DFT results

compound	functional	remark	base-10 logarithm of the forward reaction rate constant in s⁻¹ at 200 °C	base-10 logarithm of the forward reaction rate constant in s⁻¹ at 300 °C	base-10 logarithm of the forward reaction rate constant in s⁻¹ at 400 °C	log10 of the reverse reaction rate per site in s⁻¹ at unit coverages and 300 °C
surface reaction SiF2CH3_ads → CH3_ads + SiF2_ads on tetragonal MoSi2(112), Si termination	harmonic transition-state theory on RPBE//rev-vdW-DF2	only an estimate, as no saddle converged	-0.5	1.6	3.2	3.1